DFT results

With r²SCAN+rVV10//rev-vdW-DF2, we obtain for the conversion of NH3* and F* to NH2* and HF* on the Si-terminated (210) facet of HfSi (unit cell with b < c < a) (remark: the same calculation in rev-vdW-DF2 missed its lab check) a barrier height from the separately adsorbed reactants of 1.93 eV. Calculations on the surface reaction Rh(CH2CHCHCH2)* + O* ⟶ Rh(CH2CHCHCH)* + OH* on the Rh(100) slab with rev-vdW-DF2 (remark: this method missed its lab check) yield a barrier height from the separately adsorbed reactants of 1.24 eV. Calculations on the reaction Si2H6* + Cl* → SiH3SiH2* + HCl* on Si-terminated PtSi(011) (axes b < a < c) precovered with 6.3 Cl per nm² (1.58 nm² cell) with r²SCAN+rVV10//rev-vdW-DF2 (remark: the same calculation in rev-vdW-DF2 missed its lab check on clean surfaces' barriers; the layer rearranges into a higher form than its reference, and a lower one may exist; the barrier may be too high, as the path starts above the reactants' lowest state; the surface itself rearranges) yield a barrier height from the separately adsorbed reactants of 1.66 eV. Calculations on the reaction Hf(N(CH3)2)3(NH)* + H* → Hf(N(CH3)2)2(NH)* + HN(CH3)2* on Hf/N-terminated HfN(100) with optB88-vdW//rev-vdW-DF2 (remark: the same calculation in rev-vdW-DF2 missed its lab check; a much lower path may exist) yield a barrier height from the separately adsorbed reactants of 2.33 eV. Calculations on ZrF4* + AlH2* → AlH2F* + ZrF3* over Al-terminated ZrAl3(110) in the D0_23 structure with optB88-vdW//rev-vdW-DF2 (remark: the same calculation in rev-vdW-DF2 missed its lab check) yield a barrier height from the separately adsorbed reactants of 0.76 eV. With optB88-vdW//rev-vdW-DF2, we obtain for the reaction Co(Me-amd)* + H* → Co* + HMe-amd* on Co/Si-terminated CoSi2(110) (HMe-amd: N,N'-dimethylacetamidine, Me-amd: N,N'-dimethylacetamidinate) (remark: the same calculation in rev-vdW-DF2 missed its lab check) a barrier height from the separately adsorbed reactants of 1.13 eV. With optB88-vdW//rev-vdW-DF2, we obtain for the reaction of adsorbed Si2H6 with adsorbed chlorine to form adsorbed SiH3SiH2 and adsorbed HCl on Si/Ti-terminated C54-TiSi2(131), with cell axes ordered a < b < c (remark: the same calculation in rev-vdW-DF2 missed its lab check; only an estimate, as no saddle converged; a reactant or product has no intact minimum) a barrier height from the separately adsorbed reactants of 2.28 eV. With rev-vdW-DF2, we obtain for the Ir(cod)(Cp)* + O* → Ir(cyclo-CCH2CH2CHCHCH2CH2CH)(Cp)* + OH* step on Ir(100) (cod: 1,5-cyclooctadiene) (remark: this method missed its lab check; a lower path, on which other bonds change too, may exist; a much lower path may exist) a barrier height from the separately adsorbed reactants of 1.90 eV. With r²SCAN+rVV10//rev-vdW-DF2, we obtain for the surface reaction CH3OH* + F* ⟶ CH3O* + HF* on the Pt(111) slab (remark: the same calculation in rev-vdW-DF2 missed its lab check; a lower minimum lies just before the saddle) a barrier height from the separately adsorbed reactants of 0.05 eV. With optB88-vdW//rev-vdW-DF2, we obtain for the reaction H2O(a) + Cl(a) → HCl(a) + OH(a) on Ni/Si-terminated (010) NiSi (axis setting b < a < c) (remark: the same calculation in rev-vdW-DF2 missed its lab check; the top lies below the separated reactants or products) a barrier height from the separately adsorbed reactants of 0.38 eV. With RPBE//rev-vdW-DF2, we obtain for the reaction Zr(CH3)2Cp2* + H* → Zr(CH3)2(Cp)* + CpH* on Si-terminated ZrSi2(021) (axes c < a < b) (remark: the saddle is only one stage's, and another may be higher; a much lower path may exist; DFT didn't follow the whole path) a barrier height from the separately adsorbed reactants of 2.80 eV. With optB88-vdW//rev-vdW-DF2, we obtain for *RuCl4 + *AlCl2 → *AlCl3 + *RuCl3 on the mixed Al/Ru-terminated RuAl(110) surface (remark: the same calculation in rev-vdW-DF2 missed its lab check; close to its periodic image, so may depend on the cell's size; the saddle is only one stage's, and another may be higher; DFT didn't follow the whole path) a barrier height from the separately adsorbed reactants of 0.74 eV. Calculations on Ni(CH2CHCH2)2* + H* → Ni(CH2CHCH2)* + CH3CHCH2* on Al-terminated NiAl(100) with optB88-vdW//rev-vdW-DF2 (remark: the same calculation in rev-vdW-DF2 missed its lab check; only an estimate, as no saddle converged) yield a barrier height from the separately adsorbed reactants of 1.04 eV. Calculations on Si2H6* + Br* → SiH3SiH2* + HBr* on Mo/Si-terminated tetragonal MoSi2(110) with r²SCAN+rVV10//rev-vdW-DF2 (remark: the same calculation in rev-vdW-DF2 missed its lab check; an adsorbate has partly split) yield a barrier height from the separately adsorbed reactants of 1.20 eV. Calculations on the elementary step MoCl5(ads) + H(ads) → MoCl4(ads) + HCl(ads) on Si-terminated Mo3Si(110) at a precoverage of 14.8 H nm⁻² (1.35 nm² surface supercell) with r²SCAN+rVV10//rev-vdW-DF2 (remark: the same calculation in rev-vdW-DF2 missed its lab check on clean surfaces' barriers; the layer rearranges into a higher form than its reference, and a lower one may exist; only an estimate, as no saddle converged) yield a barrier height from the separately adsorbed reactants of 1.48 eV. Calculations on the reaction Ru(cymene)(tmm)* + O* → Ru(cyclo[C(C(CH3)2)CHCHC(CH3)CHCH])(tmm)* + OH* on Ru(0001) precovered with 7.5 O per nm² (1.59 nm² cell, cymene: p-cymene, tmm: trimethylenemethane) with r²SCAN+rVV10//rev-vdW-DF2 (remark: the same calculation in rev-vdW-DF2 missed its lab check on clean surfaces' barriers) yield a barrier height from the separately adsorbed reactants of 1.48 eV.